DFT results

O dangling bond (backed by one Si) near the interface of SiO2 on the polar faces of 4H-SiC, 3.3 Å into the amorphous SiO2 from interface 1, the Si face, (0001), of 4H-SiC against SiO2 by r2SCAN meta-GGA (remark: one site in one model; shallow levels aren't counted) => stable charge state q at EF = EV (4H-SiC) 0.00 e, lowest-formation-energy charge state at the 4H-SiC conduction band minimum -1 e